formula; space group; system; theory; remark; result
TaPd; P4/nmm, No. 129; +3% (001) biaxial strain; DFT-HSE06; without LO-TO splitting; top optical phonon 190 cm-1
D022 NbPd3; -; -0.5% (110) biaxial strain; DFT-r2SCAN; without LO-TO splitting; top optical phonon 214 cm-1
Ga2Al2P3Sb; P3m1, No. 156; -; DFT-PBEsol; -; lowest optical phonon at the zone centre (negative if imaginary) 44.48 cm⁻¹
PdSe2Br2Cl4; P-1, No. 2; P = 2 GPa; rVV10; -; lowest optical phonon at the zone centre (negative if imaginary) 45.13 cm⁻¹